Compound & Symmetry & Theory & Elastic constant C11 [GPa] & Elastic constant C12 [GPa] & Elastic constant C13 [GPa] & Elastic constant C22 [GPa] & Elastic constant C23 [GPa] & Elastic constant C33 [GPa] \\
\hline
orthorhombic BaCrO4 (barium chromate(VI)) & Cmcm & r2SCAN & 85.7 & 20.8 & 8.8 & 124 & 19.1 & 96.5 \\
monoclinic C4H10O6Zn (zinc diacetate dihydrate) & C2/c & r2SCAN+rVV10 & 14.0 & 12.8 & 9.4 & 43.7 & 30.1 & 56.2 \\
orthorhombic NaAg3O2 & Ibam & r2SCAN & 76.5 & 59.1 & 51.2 & 95.9 & 65.0 & 118 \\
monoclinic Ca4DyO(BO3)3 & Cm & r2SCAN & 182 & 70.9 & 85.8 & 185 & 72.1 & 170 \\